DFT results

When Na at the Ca position (Na_Ca) in Ca2TeF2 (space group I4/mmm, #139) (1 in 10) is calculated with SCAN, the calculated largest eigenvalue gap in the neighborhood of the Fermi level is 1.969 eV and the calculated energy of the lowest unoccupied state relative to the highest occupied state is 0.000 eV.

We ran mTASK on a neutral Te-site vacancy (V_Te) in SnGeSeTe (space group Pm, #6) (32-atom cell) and found that its calculated largest eigenvalue gap in the neighborhood of the Fermi level is 0.472 eV and its calculated energy of the lowest unoccupied state relative to the highest occupied state is 0.472 eV.